Simulation summary

W-doped Σ11(113)[1$\bar{1}$0] symmetric tilt grain boundary in bcc Mo, substitutional solute on the Mo site, 3.04 atoms nm⁻² by r2SCAN (remark: the solute's site lies off the boundary plane) => smallest distance between an tungsten atom and any molybdenum atom 2.67 Å, Bader-analysis charge state of the tungsten solute (negative = electrons gained) -0.14 e, grain boundary expansion relative to the clean boundary, measured along the boundary normal 0.01 Å